{"compound": "zinc-blende GaP", "space_group": "F-43m", "system": "N on P's site next to a vacancy of Ga, charge -3, atom: Ga with 1 N at 1.91 Å and 3 P at 2.42 Å, 1.9 Å from the defect", "method": "r²SCAN", "ground-state Bader charge of Ga [e]": 1.03, "shift in the QTAIM atomic charge of Ga from its value in the defect-free crystal [e]": 0.23}
{"compound": "bare β-Ga2O3(010)", "system": "surface Ga atom (bonded to 4 O, and to Cl of the adsorbate; 0.3 Å below the adsorbate-free surface's top heavy atom) beside reacted ZrCl4 (split into Cl3Zr (on Ga and O) and Cl (on Ga)), coverage 0.73 per nm²", "method": "r²SCAN on r²SCAN+rVV10 geometries", "remark": "the surface is metastable, as it has a lower form; other products may be lower", "ground-state Bader charge of Ga [e]": 1.89, "Q_Bader of Ga (final state, incl. core-hole charge) [e]": 2.25}
{"compound": "clean GaN(10-10) surface", "system": "surface Ga atom (bonded to 3 N, and to N of the adsorbate; level with the adsorbate-free surface's top heavy atom; one of 2 alike) beside the adsorbed product of the step N2H4 → NHNH2* + H* (N2H4 dissociates at a bond to H), coverage 1.01 × 10¹⁴ cm⁻²", "method": "r²SCAN on r²SCAN+rVV10 geometries", "remark": "the product may have lower forms", "ground-state Bader charge of Ga [e]": 1.60, "Q_Bader of Ga (final state, incl. core-hole charge) [e]": 1.91, "difference between the highest and lowest initial-state Ga 2p3/2 shifts of like atoms [eV]": 0.08}
{"compound": "additional gallium atom in the amorphous Ru46W28N26 matrix", "system": "starting positions at the largest voids, after relaxation, mean over sites", "method": "r²SCAN", "remark": "a learned potential made the glass", "atoms-in-molecules (AIM) charge on Ga in its relaxed site [e]": 0.57, "volume of the Bader basin of Ga at its resting site [Å³]": 12.2, "local moment on the Ga atom at its resting site [μ_B]": 0, "d_min(Ga–X) at rest, X = any neighbouring atom [Å]": 2.17}
{"compound": "zinc-blende GaAs", "space_group": "F-43m", "system": "Be on Ga's site next to Ga on As's site, charge +1, atom: Ga with 2 Ga at 2.43 Å and 1 Be at 2.79 Å, part of the defect", "method": "r²SCAN", "remark": "the ground state's spin is unsure", "ground-state Bader charge of Ga [e]": 0.12}